Compound & Symmetry & Theory & Remark & Result \\
\hline
BeSO4 & I-4 & AFQMC on cohesion (with the RPA's size correction) & - & cohesive energy by AFQMC 4.92 eV per atom; share of the cohesive energy that comes from correlation 38.8 % \\
Cd2Ga2Se5 & P2_1, #4 & HSE & - & calculated band gap 2.21 eV \\
ZrMn2(10-12) surface & P6_3/mmc, #194 & r²SCAN & - & surface energy 2.10 J/m² \\
orthorhombic holmium orthoferrite & - & r²SCAN & 4f moments left out & magnetisation with spins free to turn 0.00 T; net moment per magnetic atom with spins free to turn 0.00 μB \\